First-principles data

| Crystal | Case | Functional | Remark | XPS chemical shift of Al 2p3/2 from the substrate component [eV] |
|---|---|---|---|---|
| partially F-terminated AlN(0001) (three F to every four top Al atoms) | surface Al atom (bonded to F and 2 N, and to F of the adsorbate; 1.8 Å below the adsorbate-free surface's top heavy atom) beside reacted CF2 (split into C (on Al and N) and 2 × F (on Al)), surface concentration Γ = 1.00 nm⁻² | HSE06 ΔSCF on r2SCAN+rVV10 geometries | its lab check passed, but had no case like this; the slab has an unscreened polarization field; the slab's own field lowers the top's lines by roughly 0.55 eV against the substrate's; other products may be lower | 0.79 |